formula & space group & system & method & remark & transverse sound velocity vt of the polycrystalline aggregate [km s⁻¹] & elastic Debye temperature θD [K] & expt. \\
\hline
KMnH3 & Pm-3m & - & DFT-PBEsol & - & 3.576 & 517.6 & - \\
GaAlBAs3 & P3m1 & - & DFT (LDA) & - & 3.303 & 407.1 & - \\
rutile manganese difluoride & - & - & DFT (r2SCAN) & - & 2.708 & 386.7 & transverse speed of sound 2.802 km/s (rutile, 298 K, isotropic Hill average from single-crystal elastic constants, ultrasonic pulse), Debye temperature 402.7 K (rutile, 300 K, from elastic constants, Hill average of single-crystal constants, pulse ultrasonic) \\
ordered Si0.5Ge0.5 & Imm2 & - & DFT-PBEsol & - & 3.784 & 448.4 & - \\
In3Pb & Cmmm & - & DFT-PBEsol & - & 0.866 & 97.94 & - \\
germanium-I & - & - & GFN1-xTB (tight binding) & - & 2.628 & 300.8 & transverse speed of sound 3.18 km/s (298 K, quasi-isotropic), Debye temperature 378 K (diamond cubic, calorimetric, from low-temperature heat capacity) \\
ordered In0.5GaAl0.5O3 & Cm & - & DFT-PBE & - & 2.827 & 418.9 & - \\
In2Ga3AlP6 & P3m1 & - & DFT-PBEsol & - & 3.183 & 377.2 & - \\
R8 silicon & R-3 & - & EDIP (force field) & doubtful: it relaxed to a cell whose proportions differ from the given one's by over 8% & 2.213 & 283.5 & Si (Fd-3m): transverse speed of sound 5.5 km/s, Debye temperature 647 K (calorimetric, low-temperature limit, T to 0 K) \\
ZrTi2N3 & Cmmm & - & PET-OMat-S (machine-learned potential) & - & 4.804 & 724.1 & - \\
YInN2 & P3m1 & - & PET-MAD-S 1.6+D3(BJ) (machine-learned potential) & - & 3.680 & 512.8 & - \\
Al3PAsSb & P3m1 & - & DFT (r2SCAN) & - & 3.425 & 392.1 & - \\
PbGeSi2O8 & C2/m & - & DFT-PBEsol & - & 4.293 & 668.7 & - \\
AgInSTe & C2 & C2-ordered & MACE-MPA-0+D3(BJ) (machine-learned potential) & - & 1.329 & 146.5 & - \\
WNb & Cmmm & - & revPBE & - & 2.373 & 308.1 & - \\
MgY & P-6m2 & - & DFT-PBEsol & - & 2.107 & 233.1 & - \\